Simulation summary

crystal & case & method & work function [eV] \\
\hline
GaPdBa & (110)-oriented film, thickness ≈ 10 Å, indices referred to the ordered cell & HISS & 2.30 \\